DFT results

At the HSE06 ΔSCF level, an added P atom (bonded to 3 Si at 2.17 to 2.19 Å; 0.3 Å into the 4H-SiC from the interface at the C face (000-1) of 4H-SiC) at a C dangling bond (backed by three Si) with P in place of the C (charge 0; 0.3 Å into the 4H-SiC from the interface at the C face (000-1) of 4H-SiC) in a stack of SiO2 on the polar faces of 4H-SiC (remark: atoms' shifts narrowly missed their lab check; one small model of the interface) shows a core-level P 2p3/2 binding energy (from the valence band maximum of 4H-SiC, calibrated to one measured line) of 126.89 eV.
At the r²SCAN ΔSCF on r²SCAN+rVV10 geometries level, a P atom (bonded to 4 Ta of the surface) of reacted PH3 (split into P (on Ta) and 3 × H (on Ta)) on bare Ta(110) (coverage 0.81 per nm²) (remark: its lab check passed, but had no case like this; other products may be lower) shows a core-level P 2p3/2 binding energy (from the Fermi level, calibrated to one measured line) of 127.55 eV.